Calculated properties

| Crystal | Space group | System | Method | Result |
|---|---|---|---|---|
| Ca9Cd2CoZr12O36 | P1 | - | HSE06 hybrid DFT | computed VBM–CBM gap 4.9 eV |
| monoclinic AlOsRu₆Ti₆ | C2/m | (331) slab | r2SCAN meta-GGA | γ_surf 3.0 J/m² |